Calculated properties

1. Ruddlesden-Popper Sr4Ti3O10 with 2 Ti replaced by Sn per 2 formula units, lowest arrangement found, stress-free, space group Cmce: DD-PBE0 on r²SCAN+rVV10 geometries (remark: not checked against measurements; the Ruddlesden-Popper cell can't hold tilts that may lower it; functionals give different space groups) calculated energy gap 3.77 eV
2. rocksalt-phase Al0.75Sc0.25N with charge-compensating vacancies on 2.08% of the cation sublattice and 2.08% of the N sublattice, fully relaxed Al35Sc12N47 supercell, one special quasi-random structure: LDA (remark: the same calculation in HSE06 missed its lab check) calculated energy gap (counting any defect levels) 1.30 eV
3. polar o-Hf0.5Zr0.5O2 co-doped on the cation sublattice with Al (6.25%) and Ta (6.25%), in-plane cell vectors of the polar phase's (001) plane scaled by 0% biaxial strain, own orientation of lowest energy, one special quasi-random Hf14Zr14Al2Ta2O64 cell: HSE06 on r²SCAN+rVV10 geometries (remark: not checked against measurements) calculated energy gap (counting any defect levels) 5.36 eV
4. cubic rocksalt (B1) ZnO doped with germanium on 2.08% of the cation sites, charge-balanced by vacancies on 2.08% of the cation sites, fully relaxed Zn46GeO48 supercell, one special quasi-random structure: HSE06 on r²SCAN+rVV10 geometries (remark: this method missed its lab check) calculated energy gap (counting any defect levels) 2.77 eV
5. perovskite phase of NaTaO3, (111)-oriented film under +2% biaxial strain, space group P21/c: r²SCAN+rVV10 (remark: not checked against measurements) calculated energy gap 3.12 eV
6. B3-type AlN with cation-site occupancies of 25% Mg and 8.33% W, fully relaxed Al32Mg12W4N48 supercell, one special quasi-random structure: HSE06 on r²SCAN+rVV10 geometries (remark: this method missed its lab check) calculated energy gap (counting any defect levels) 2.30 eV
7. polar orthorhombic (Pca21) HfO2 with Y on 6.25% of the cation sites and compensating vacancies on 1.56% of the O sites, clamped to the polar phase's (111) plane at 0% biaxial strain, in its own lowest orientation, one quasi-random Hf30Y2O63 cell: r²SCAN+rVV10 (remark: not checked against measurements) calculated energy gap (counting any defect levels) 3.82 eV
8. Sc-doped antipolar orthorhombic Pbca Hf0.5Zr0.5O2 with 12.5% Sc on the cation sites and 3.12% charge-compensating O vacancies on the O sites, in-plane cell vectors of the polar phase's (111) plane scaled by -2% biaxial strain, own orientation of lowest energy, one special quasi-random Hf14Zr14Sc4O62 cell: HSE06 on r²SCAN+rVV10 geometries (remark: not checked against measurements) calculated energy gap (counting any defect levels) 5.22 eV
9. wurtzite GaN co-doped with Mg (8.33% of cation sites) and Si (8.33% of cation sites), (0001) film biaxially strained by -2%, one Ga40Mg4Si4N48 SQS, P reversal in 48 f.u., lowest path found, path unconstrained: HSE06 on r²SCAN+rVV10 geometries calculated energy gap (at the transition state) 3.24 eV
10. polar Pca2₁ ZrO2 with cation-site Y and anion-site Cl fractions of 6.25% and 3.12% respectively, zero stress, single Zr30Y2O62Cl2 SQS, homogeneous polarization switching via Pbcm, O ions crossing the cation planes: HSE06 on r²SCAN+rVV10 geometries calculated energy gap (at the transition state) 5.31 eV
11. wurtzite GaN co-doped with Mg (8.33% of cation sites) and Zr (8.33% of cation sites), (0001) film biaxially strained by +2%, one Ga40Mg4Zr4N48 SQS, P reversal in 48 f.u., lowest path found, path unconstrained: HSE06 on r²SCAN+rVV10 geometries calculated energy gap (at the transition state) 2.72 eV
12. wurtzite AlN co-doped with Mg (16.7% of cation sites) and Ge (16.7% of cation sites), fully relaxed, one Al32Mg8Ge8N48 SQS, lowest unconstrained polarization switching pathway found for 48 f.u.: HSE06 on r²SCAN+rVV10 geometries calculated energy gap (at the transition state) 3.37 eV
13. parallel-stacked bilayer CaCl2 of CdI2 type with AbC–AbC layer sequence, stacking written from the bottom layer up, anion sites capitalized: LDA (remark: not checked against measurements) calculated energy gap 5.20 eV
14. PtS2-supported PtSSe layer (Se-Pt-S upward) in AbC AcB registry, stacking sequence read from the bottom up, capital letters denote anions, lattice-matched by strain: HSE06 on r²SCAN+rVV10 geometries (remark: not checked against measurements) calculated energy gap 1.73 eV
15. monolayer GaSe-type AlSe on a polar monolayer of α-In2Se3-type Ga2Se3, 1×1 on 1×1 cells, the polar layer strained to fit, the polar layer's dipole away from GaSe-type AlSe, which lies on its sixfold side: optB86b-vdW (remark: not checked against measurements) calculated energy gap 0.97 eV
16. ZrO2 in the antipolar Pbca structure with a cation-site Ti doping level of 12.5%, in-plane cell vectors of the polar phase's (111) plane scaled by 0% biaxial strain, own orientation of lowest energy, one special quasi-random Zr28Ti4O64 cell: LDA (remark: not checked against measurements) calculated energy gap (counting any defect levels) 2.96 eV
17. rocksalt-structured Al0.75Sc0.25N with 2.08% of its cation sites taken by Mg and 2.08% by Zr, fully relaxed Al34Sc12ZrMgN48 supercell, one special quasi-random structure: HSE06 on r²SCAN+rVV10 geometries (remark: this method missed its lab check) calculated energy gap (counting any defect levels) 2.73 eV
18. an NbOI2-type monolayer of TaOCl2, relaxed from a polar start: HSE06 on r²SCAN+rVV10 geometries (remark: not checked against measurements; it has no polar well) calculated energy gap 1.88 eV
19. polar orthorhombic (Pca21) HfO2 with Y on 6.25% of the cation sites and Ta on 6.25% of the cation sites, (001) film at 0% biaxial strain, one quasi-random Hf28Y2Ta2O64 cell, lowest unconstrained path found for polarization reversal in 32 formula units: HSE06 on r²SCAN+rVV10 geometries calculated energy gap (at the transition state) 5.43 eV
20. held-flat layered hexagonal AlN with 6.25% O substituting on the anion sublattice and 2.08% charge-compensating vacancies on the cation sublattice, clamped to the wurtzite phase's (0001) plane at +1% biaxial strain, Al47N45O3 cell: r²SCAN (remark: the same calculation in HSE06 missed its lab check) calculated energy gap (counting any defect levels) 4.26 eV
21. polar orthorhombic (Pca21) ZrO2, (101) film at +3% biaxial strain, uniform polarization reversal with oxygen crossing the cation planes, through Pbcm: HSE06 on r²SCAN+rVV10 geometries calculated energy gap (at the transition state) 5.34 eV
22. ZrO2 in the antipolar Pbca structure with a cation-site Sn doping level of 6.25%, in-plane cell vectors of the polar phase's (111) plane scaled by 0% biaxial strain, own orientation of lowest energy, one special quasi-random Zr30Sn2O64 cell: LDA (remark: not checked against measurements) calculated energy gap (counting any defect levels) 3.62 eV
23. perovskite-type rubidium niobate (space group No. 38): HSE06 on r²SCAN+rVV10 geometries (remark: the perovskite cell is probably only metastable; one mode may be slightly unstable) calculated energy gap 3.61 eV
24. bilayer of GaSe-type Ga2SSe (S-Ga-Ga-Se from the bottom) on SnS2 in AbC AccA stacking, stacking sequence read from the bottom up, capital letters denote anions, lattice-matched by strain: HSE06 on r²SCAN+rVV10 geometries (remark: not checked against measurements) calculated energy gap 1.66 eV
25. wurtzite Al0.75Sc0.25N in which Si replaces 2.08% of the cations and C replaces 2.08% of the anions, zero stress, single Al35Sc12SiCN47 SQS, homogeneous polarization switching via the nonpolar h-BN-like phase: HSE06 on r²SCAN+rVV10 geometries calculated energy gap (at the transition state) 3.06 eV
26. wurtzite AlN co-doped with B (8.33% of cation sites) and Y (8.33% of cation sites), fully relaxed Al40B4Y4N48 supercell, one special quasi-random structure: HSE06 on r²SCAN+rVV10 geometries (remark: this method missed its lab check) calculated energy gap (counting any defect levels) 4.73 eV
27. Be-doped antipolar orthorhombic Pbca HfO2 with 3.12% Be on the cation sites and 1.56% charge-compensating O vacancies on the O sites, in-plane cell vectors of the polar phase's (001) plane scaled by 0% biaxial strain, own orientation of lowest energy, one special quasi-random Hf31BeO63 cell: GGA-PBEsol (remark: not checked against measurements) calculated energy gap (counting any defect levels) 3.72 eV
28. polar o-Hf0.5Zr0.5O2 co-doped on the cation sublattice with Ba (3.12%) and Ta (6.25%), fully relaxed Zr15Hf14Ta2BaO64 supercell, one special quasi-random structure: HSE (remark: not checked against measurements) calculated energy gap (counting any defect levels) 5.06 eV
29. B3-type AlN with cation-site occupancies of 8.33% In and 8.33% Lu, fully relaxed Al40In4Lu4N48 supercell, one special quasi-random structure: LDA (remark: the same calculation in HSE06 missed its lab check) calculated energy gap (counting any defect levels) 3.06 eV
30. rocksalt-structured AlN with 16.7% of its cation sites taken by Li and 16.7% by Ta, fully relaxed Al32Li8Ta8N48 supercell, one special quasi-random structure: HSE06 on r²SCAN+rVV10 geometries (remark: this method missed its lab check) calculated energy gap (counting any defect levels) 1.94 eV
31. CaTiO3 (perovskite, 8 f.u. cell, 3 Nd in place of Ca, 3 Al in place of Ti), SG P1, 1 SQS cell, unstressed: DD-PBE0 on r²SCAN+rVV10 geometries (remark: not checked against measurements; 4f levels left out) calculated energy gap 3.89 eV
32. a (101) superlattice of rutile TiO2 and ZrO2, 2 and 2 cation planes in turn, stress-free, space group P21/c: HSE06 on r²SCAN+rVV10 geometries (remark: not checked against measurements) calculated energy gap 3.89 eV